First-principles data

According to PBEsol ΔSCF on r2SCAN+rVV10 geometries, an O atom (bonded to C and Si; accepting an H bond from O) of intact adsorbed SiPh(OMe)3 on amorphous Al2O3 surface with OH at an areal density of 7.2 nm⁻² (surface concentration Γ = 0.45 nm⁻²) (remark: its lab check passed, but had no case like this; one small patch, and a learned potential made the glass; the surface is metastable, as it has a lower form) has a core-level O 1s binding energy (from the vacuum level of the adsorbate-free surface, calibrated to one measured line) of 538.28 eV and a core-level O 1s binding-energy shift (relative to the substrate's own line) of 2.24 eV.

According to HSE06 ΔSCF on r2SCAN+rVV10 geometries, a surface O atom (bonded to 3 Ti, and to Hf of the adsorbate; 1.2 Å below the adsorbate-free surface's top heavy atom) beside reacted Hf(NMe2)4 (split into C6H18HfN3 (on O and Ti) and C2H6N (on Ti)) on bare TiO2 rutile (110) surface (surface concentration Γ = 0.87 nm⁻²) (remark: its lab check passed, but had no case like this; other products may be lower) has a core-level O 1s binding energy (from the vacuum level of the adsorbate-free surface, calibrated to one measured line) of 536.38 eV and a core-level O 1s binding-energy shift (relative to the substrate's own line) of 0.23 eV.

According to PBEsol ΔSCF on r2SCAN+rVV10 geometries, a surface O atom (bonded to 3 Zr, and to Si of the adsorbate; 0.6 Å below the adsorbate-free surface's top heavy atom) beside intact adsorbed Si(nPr)Cl3 on monoclinic ZrO2(-111) hydroxylated to 4.5 bridged OH groups/nm² (surface concentration Γ = 0.75 nm⁻²) (remark: its lab check passed, but had no case like this; partly dissociated, with a bond stretched by over 18%; at best metastable, as a reacted form is lower; a bond of the surface opens) has a core-level O 1s binding energy (from the vacuum level of the adsorbate-free surface, calibrated to one measured line) of 535.56 eV and a core-level O 1s binding-energy shift (relative to the substrate's own line) of 0.73 eV.

According to HSE06 ΔSCF on r2SCAN+rVV10 geometries, a surface O atom (bonded to 4 La; 1.1 Å below the adsorbate-free surface's top heavy atom) beside reacted EtSH (split into C2H5S (on La) and H (on O)) on unfunctionalized (0001) face of hexagonal La2O3 (surface concentration Γ = 0.83 nm⁻²) (remark: its lab check passed, but had no case like this; other products may be lower; a little less sure, as it converged slowly) has a core-level O 1s binding energy (from the vacuum level of the adsorbate-free surface, calibrated to one measured line) of 532.81 eV.

At the r2SCAN ΔSCF on r2SCAN+rVV10 geometries level, a surface O atom (bonded to Si, and to Sn of the adsorbate; 0.1 Å above the adsorbate-free surface's top heavy atom; one of 2 alike) beside the adsorbed product of the step O-H* + O-SnCl3* → (O)2SnCl2* + HCl (earlier: SnCl4 binds at O-H and loses Cl as HCl) on amorphous SiO2 with 4.1 OH per nm² (coverage 0.69 per nm²) (remark: its lab check passed, but had no case like this; one small patch, and a learned potential made the glass; the surface is metastable, as it has a lower form; the product may have lower forms) shows a core-level O 1s binding energy (from the vacuum level of the adsorbate-free surface, calibrated to one measured line) of 537.61 eV, a core-level O 1s binding-energy shift (relative to the substrate's own line) of -0.60 eV, an initial-state part of the O 1s shift (relative to the substrate's own line) of -0.18 eV and a final-state (screening) part of the O 1s shift (relative to the substrate's own line) of -0.42 eV.

According to r2SCAN ΔSCF on r2SCAN+rVV10 geometries, a surface O atom (bonded to 3 Cu, and to Hf of the adsorbate; 0.1 Å above the adsorbate-free surface's top heavy atom) beside intact adsorbed HfCp(NMe2)3 on bare Cu2O(111) (coverage 0.81 per nm²) (remark: its lab check passed, but had no case like this; another termination may be more stable; the surface is metastable, as it has a lower form; partly dissociated, with a bond stretched by over 18%) has a core-level O 1s binding energy (from the vacuum level of the adsorbate-free surface, calibrated to one measured line) of 536.08 eV, a core-level O 1s binding-energy shift (relative to the substrate's own line) of 0.35 eV, an initial-state part of the O 1s shift (relative to the substrate's own line) of 0.08 eV and a final-state (screening) part of the O 1s shift (relative to the substrate's own line) of 0.27 eV.

According to PBEsol ΔSCF on r2SCAN+rVV10 geometries, a surface O atom (bonded to H and Hf, and to Hf of the adsorbate; accepting an H bond from O; level with the adsorbate-free surface's top heavy atom) beside intact adsorbed HfCl4 on (-111) face of monoclinic-phase HfO2 hydroxylated to 2.3 terminal and 2.3 bridging OH nm⁻² with 2.3 coadsorbed H2O nm⁻² (surface concentration Γ = 0.76 nm⁻²) (remark: its lab check passed, but had no case like this; a bond of the surface opens) has a core-level O 1s binding energy (from the vacuum level of the adsorbate-free surface, calibrated to one measured line) of 536.82 eV and a core-level O 1s binding-energy shift (relative to the substrate's own line) of 1.93 eV.

According to PBEsol ΔSCF on r2SCAN+rVV10 geometries, a surface O atom (bonded to H and 2 In; donating an H bond to O; 0.6 Å below the adsorbate-free surface's top heavy atom) beside reacted SiMe3Cl (split into C3H9Si (on O) and Cl (on In)) on hydroxylated cubic bixbyite In2O3(111) (3.4 bridging OH/nm²) (surface concentration Γ = 0.56 nm⁻²) (remark: its lab check passed, but had no case like this; other products may be lower) has a core-level O 1s binding energy (from the vacuum level of the adsorbate-free surface, calibrated to one measured line) of 534.98 eV and a core-level O 1s binding-energy shift (relative to the substrate's own line) of 0.93 eV.

At the PBEsol ΔSCF on r2SCAN+rVV10 geometries level, an O atom (in C5H7O2; bonded to C, and to Si of the surface; one of 2 alike) of reacted acetylacetone (enol) (split into C5H7O2 (on Si) and H (on N)) on clean β-Si3N4(10-10) slab (surface concentration Γ = 0.76 nm⁻²) (remark: its lab check passed, but had no case like this; other products may be lower; less sure, as electrons probably drifted into a level that the hole pulls down) shows a core-level O 1s binding energy (from the vacuum level of the adsorbate-free surface, calibrated to one measured line) of 538.93 eV.

At the HSE06 ΔSCF on r2SCAN+rVV10 geometries level, a surface O atom (bonded to Zn, and to Si of the adsorbate; accepting 2 H bonds from O; 0.1 Å above the adsorbate-free surface's top heavy atom) beside the adsorbed product of the step O-H* + SiH2(NEt2)2 → O-SiH2(NEt2)* + HNEt2 on hydroxylated wurtzite ZnO(10-10), with 3.0 terminal OH, 3.0 bridging OH and 3.0 H2O per nm² (coverage 0.75 per nm²) (remark: its lab check passed, but had no case like this; the product may have lower forms) shows a core-level O 1s binding energy (from the vacuum level of the adsorbate-free surface, calibrated to one measured line) of 535.24 eV and a core-level O 1s binding-energy shift (relative to the substrate's own line) of 0.29 eV.

According to PBEsol ΔSCF on r2SCAN+rVV10 geometries, a surface O atom (bonded to H and Ga, and to Hf of the adsorbate; 0.1 Å below the adsorbate-free surface's top heavy atom; one of 2 alike) beside reacted Hf(NMe2)4 (turned into C8H26HfN4 (with H2 from the slab, on O)) on hydroxylated β-Ga2O3(010), with 5.8 terminal OH and 5.8 bridging OH per nm² (coverage 0.73 per nm²) (remark: its lab check passed, but had no case like this; other products may be lower) has a core-level O 1s binding energy (from the vacuum level of the adsorbate-free surface, calibrated to one measured line) of 536.94 eV and a core-level O 1s binding-energy shift (relative to the substrate's own line) of 1.17 eV.

At the HSE06 ΔSCF on r2SCAN+rVV10 geometries level, a surface O atom (bonded to H and Si, and to Al of the adsorbate; donating an H bond to O; 0.1 Å above the adsorbate-free surface's top heavy atom) beside intact adsorbed AlMe3 on 4H-SiC(0001), with one OH on each top Si atom (coverage 1.02 per nm²) (remark: its lab check passed, but had no case like this; an idealized termination) shows a core-level O 1s binding energy (from the vacuum level of the adsorbate-free surface, calibrated to one measured line) of 537.31 eV.

At the RPBE ΔSCF on r2SCAN+rVV10 geometries level, a surface O atom (bonded to 3 Ir, and to Mo of the adsorbate; 0.1 Å below the adsorbate-free surface's top heavy atom) beside intact adsorbed MoOCl4 on Ir(111) slab with a p(2×2) array of O adatoms in threefold fcc positions (¼ monolayer) (surface concentration Γ = 0.98 nm⁻²) (remark: its lab check passed, but had no case like this; at best metastable, as a reacted form is lower) shows a core-level O 1s binding energy (from the Fermi level, calibrated to one measured line) of 531.14 eV.

According to LAK ΔSCF on r2SCAN geometries, an O atom (bonded to 3 Hf at 2.04 to 2.13 Å; 2.0 Å from the defect's centre; 3.5 Å into the amorphous HfO2 from the electrode's outer plane) at interstitial H (1.6 Å into the amorphous HfO2 from the electrode's outer plane) in a stack of non-crystalline HfO2 confined between the (001) faces of two TiN electrodes (remark: atoms' shifts narrowly missed their lab check; one small model of the interface; the stack has a lower, rebuilt form; includes a wider rearrangement of the stack; atoms move off their sites; the oxide's binding energies are probably too high) has a core-level O 1s binding energy (from the Fermi level, calibrated to one measured line) of 531.09 eV.

According to HSE06 ΔSCF on r2SCAN+rVV10 geometries, a surface O atom (bonded to H, and to Si of the adsorbate; accepting an H bond from N, donating an H bond to O; 0.9 Å above the adsorbate-free surface's top heavy atom) beside reacted SiMe3Cl (split into C3H10OSi (with OH from the slab, with no bond to the surface) and Cl (on Ga)) on GaN(10-10) with one OH on each surface Ga atom and one H on each surface N atom (surface concentration Γ = 1.01 nm⁻²) (remark: its lab check passed, but had no case like this; other products may be lower) has a core-level O 1s binding energy (from the vacuum level of the adsorbate-free surface, calibrated to one measured line) of 536.15 eV.